Computed values

Formula & Symmetry & System & Functional & Remark & Surface energy per unit area [J m⁻²] \\
\hline
AlTi₆O₃ & P6₃/mmc & (0001) face, a different cut & r2SCAN & - & 2.60 \\
ordered HgSe₀.₂₅S₀.₇₅ & Pmn2₁ & (230) face & r2SCAN+rVV10 & perhaps lowered by a distortion & 0.27 \\